orthorhombic MgSiN2 in Pna21, Hf substituting for Mg, 1 in 8
functional: r²SCAN
net spin moment of the cell: 2 μB
largest spin moment on one atom: 0.616 μB

W3RhB3 in Cmcm, neutral B interstitial, 42-atom cell
functional: vdW-DF2
density of states within about 0.4 eV of the Fermi level: 0.396 states/eV per atom